## SnZrHf$_2$Se$_8$ [P3m1], Bi incorporated on the Sn sublattice (Bi$_{Sn}$), 1 out of 4
r2SCAN+D3(BJ) results
remark: doubtful: the moment doesn't fit the electron count, so bands are partly filled on this k-mesh
calculated gap between filled and empty levels: 0.000 eV

## BiSeI [P21/m], Te substituting for I, 1 in 8
HSE06+D3(BJ) results
calculated gap between filled and empty levels: 0.000 eV

## germanium-III, substitutional Cd (Cd$_{Ge}$) (site 1 of 2), 1 out of 48
r2SCAN meta-GGA results
calculated gap between filled and empty levels: 0.057 eV

## Ga$_2$Ti$_6$O [Fm-3m], neutral O vacancy (V$_{O}$), supercell of 36 atoms
HSE06 hybrid DFT results
calculated gap between filled and empty levels: 0.000 eV

## Ga3AlB3N7 [R3m], O substituting for N (site 7 of 7), 14.3% O
B1WC results
calculated gap between filled and empty levels: 0.706 eV
net spin moment of the cell: 1 μB
largest spin moment on one atom: 0.202 μB

## Ti3Ni4Ge2Si2 [C2/m]
OFR2 results
calculated gap between filled and empty levels: 0.000 eV

## Cd$_4$Mg$_2$SeTe$_5$ [P3m1], neutral Cd antisite on the Te site (Cd$_{Te}$) (site 2 of 5), supercell of 48 atoms
DD-r2SCANH results
remark: doubtful: the k-points may have missed a band edge, or a crossing of bands
calculated gap between filled and empty levels: 0.334 eV

## stannite CZTS
AK13 results
calculated gap between filled and empty levels: 0.689 eV

## Fr2ZnTe2 [C2/c], As substituting for Te, 1 in 12
HSE06 hybrid DFT results
calculated gap between filled and empty levels: 1.218 eV
net spin moment of the cell: 1 μB
largest spin moment on one atom: 0.441 μB

## RbKPdBr4 [Pmmm]
HSE06 hybrid DFT results
calculated gap between filled and empty levels: 2.633 eV

## Ga$_7$PAs$_4$Sb$_2$ [C2], neutral As antisite on the Sb site (As$_{Sb}$) (site 2 of 2), supercell of 28 atoms
DFT (PBEsol) results
calculated gap between filled and empty levels: 0.092 eV

## M'-LuTaO4 [P2/c], Pd substituting for Lu, 1 in 4
HISS results
calculated gap between filled and empty levels: 2.413 eV
net spin moment of the cell: 1 μB
largest spin moment on one atom: 0.633 μB